[r²SCAN] AgBaMg (space group Pnma, #62), Li substituting for Mg (LiMg), 1 out of 8: lattice constant a = 8.212 Å, lattice constant b = 4.746 Å, lattice constant c = 9.538 Å, change in volume per atom = 0.609 %
[r²SCAN] CoGe₂Pt (space group P2₁/m, #11), Fe substituting for Co (FeCo), 1 out of 8: lattice constant a = 5.370 Å, lattice constant b = 3.544 Å, lattice constant c = 6.137 Å, mean distance from the doped site to its 8 nearest neighbours = 2.488 Å, change in volume per atom = 0.044 %